[r²SCAN+rVV10] rhombohedral Br₆InPb₂Tl (space group R3, No. 146): calculated least direct gap = 3.04 eV, calculated band gap with spin-orbit coupling = 1.88 eV
[DFT (r2SCAN)] cubic CaLa₃N₄ (space group Pm3̄m, No. 221): magnetisation = 0.079 T, spin polarisation at Fermi level = -79 %
[DFT (r2SCAN)] Sc2P3N7 (space group P-421m): mean Bader basin volume (Sc) = 9.2 Å³, mean Bader basin volume (P) = 3.3 Å³, mean Bader basin volume (N) = 13.8 Å³
[DFT (r2SCAN)] hexagonal GdPt₄Sn₂Y (space group P6̄m2, No. 187), 119Sn Mössbauer spectrum: isomer shift against CaSnO3 or SnO2 (Sn) = 1.51 mm/s, quadrupole splitting (Sn) = -1.35 mm/s, field gradient Vzz (Sn) = 16.3 ×10²¹ V/m², field gradient's asymmetry (Sn) = 0.00
[DFT (r2SCAN)] hexagonal AlC₂GeZr₄ (space group P6̄m2, No. 187): reflectance (450 nm) = 45 %, reflectance (550 nm) = 46 %, reflectance (633 nm) = 48 %, reflectance (650 nm) = 49 %
[r²SCAN+U+rVV10 shifted to the HSE06 gap] monoclinic ordered VI₀.₅Br₁.₅ (space group C2/m, No. 12): refractive index at 589 nm (perpendicular to the bc plane) = 2.01, refractive index at 589 nm (along c) = 2.07, refractive index at 589 nm (along b) = 2.08
[DFT (r2SCAN)] face-centered cubic zirconium: absorption of a small sphere in water (400 to 700 nm) = 15 μm²/μm³, absorption of a small sphere in water (700 to 1350 nm) = 4.8 μm²/μm³
[DFT (r2SCAN)] orthorhombic Ba₃Pd₃Zn (space group Cmcm, No. 63): mean Bader basin volume (Ba) = 29.0 Å³, mean Bader basin volume (Pd) = 28.8 Å³, mean Bader basin volume (Zn) = 21.8 Å³
[DFT (r2SCAN)] tetragonal InLaMg₂Pt (space group I4mm, No. 107): volume = 23.9 Å³ per atom
[DFT (r2SCAN)] rhombohedral Cu₈In₃Y (space group R3m, No. 160): nearest neighbours (Cu–Cu) = 2.50 Å, nearest neighbours (Cu–In) = 2.91 Å, nearest neighbours (Y–Cu) = 2.95 Å
[DFT (r2SCAN)] Mg3Au4Ga2 (space group C2/m): colour CIELAB (L*) = 87, colour CIELAB (a*) = 1, colour CIELAB (b*) = 0.00, colour CIELAB (C*) = 1
[r²SCAN+rVV10] monoclinic C₃H₅KO₄ (space group P2₁/c, No. 14): bulk over shear modulus = 2.35, longitudinal sound speed = 4.48 km/s, transverse sound speed = 2.33 km/s, mean sound speed = 2.61 km/s, Debye temperature = 365 K, minimum lattice thermal conductivity = 1.1 W/(m K)
[r²SCAN+rVV10] triclinic Br₁₀OTa₂Te₄ (space group P1̄, No. 2): electron density of states mass = 1.6 m_e, effective density of conduction states at 300 K = 5e+19 per cm³, distance to the next conduction band = 0.86 eV, hole mass = 2.1 m_e, hole density of states mass = 3.1 m_e, effective density of valence states at 300 K = 1.3e+20 per cm³
[DFT (r2SCAN)] tetragonal Al₂Rh₃Zr (space group P4/mmm, No. 123): electrons per atom (filled shells, Zr 4d) = 2.9, band centre from the Fermi level (filled shells, Zr 4d) = -2.48 eV, electrons per atom (filled shells, Rh 4d) = 8.4, band centre from the Fermi level (filled shells, Rh 4d) = -2.93 eV, electrons per atom (filled shells, Al 3p) = 2.1, band centre from the Fermi level (filled shells, Al 3p) = -4.10 eV
[hybrid DFT (HSE06)] tetragonal Ca₂GeMg₂Si (space group P4mm, No. 99): calculated least direct gap = 0.50 eV, calculated band gap with spin-orbit coupling = 0.45 eV, calculated least direct gap with spin-orbit coupling = 0.45 eV
[hybrid DFT (HSE06)] rhombohedral Ba₆N₆ORu₂ (space group R3̄, No. 148): sizes of the largest moments within atomic spheres (Ru) = 0.71 μB, sizes of the largest moments within atomic spheres (N) = 0.16 μB
[DFT (r2SCAN)] rhombohedral CuPZn (space group R3m, No. 160): absorption of a small sphere in water (400 to 700 nm) = 4.1 μm²/μm³, absorption of a small sphere in water (700 to 1350 nm) = 1.3 μm²/μm³
[r²SCAN+rVV10] monoclinic CsSe₂SiTeTl (space group C2/m, No. 12): volume = 34.6 Å³ per atom
[DFT (r2SCAN)] monoclinic CaO₇Si₂Th (space group C2, No. 5): electron density of states mass = 0.64 m_e, effective density of conduction states at 300 K = 1.3e+19 per cm³, distance to the next conduction band = 0.75 eV, hole mass = 4.4 m_e, hole density of states mass = 5.4 m_e, effective density of valence states at 300 K = 3.1e+20 per cm³
[DFT (r2SCAN)] cubic Au₄CaSn₁₂ (space group Im3̄, No. 204): bulk modulus = 68 GPa
[DFT (r2SCAN)] cubic Rh₇Sb₆Tb₄ (space group Im3̄m, No. 229): reflectance (450 nm) = 43 %, reflectance (550 nm) = 49 %, reflectance (633 nm) = 55 %, reflectance (650 nm) = 55 %
[DFT (r2SCAN)] monoclinic Ca₈Ga₂Sn (space group C2/m, No. 12): energy of formation = -0.41 eV per atom
[r²SCAN+U] trigonal AtGaNiO₆ (space group P3̄1c, No. 163): largest spin moment within a sphere = 1.73 μB, mean spin splitting in the top 1 eV of filled states = 0.014 eV, mean spin splitting in the bottom 1 eV of empty states = 0.005 eV, best other order less best altermagnet = 2.2 meV per magnetic atom
[DFT (r2SCAN)] NbVCAs (space group P-3m1): reflectance (450 nm) = 45 %, reflectance (550 nm) = 51 %, reflectance (633 nm) = 56 %, reflectance (650 nm) = 57 %